Computed values

Task: estimate the r²SCAN result for Mg2HfZn9 (R-3m).
Answer: density of states at the Fermi level with spin-orbit coupling 0.35 per eV per atom and E$_{coh}$ (SOC) 2.01 eV atom⁻¹

Task: estimate the r²SCAN result for MnCu$_{2}$Te$_{4}$ (Imma).
Answer: density of states at the Fermi level with spin-orbit coupling 0.63 per eV per atom